Computed values

formula & space group & theory & result & experimental value \\
\hline
monoclinic Cu$_{2}$SiS$_{3}$ & - & r²SCAN+rVV10 & ρ 4.04 g cm⁻³; energy relative to competing phases 3 meV atom⁻¹; atomization energy per atom 4.27 eV/atom & density 3.63 g/cm³ (low-temperature) \\
HfSc & P$\bar{6}$m2 & DFT (r2SCAN) & ρ 8.00 g cm⁻³; energy relative to competing phases 39 meV atom⁻¹; atomization energy per atom 5.16 eV/atom; N(E$_{F}$) 1.12 per eV per atom & - \\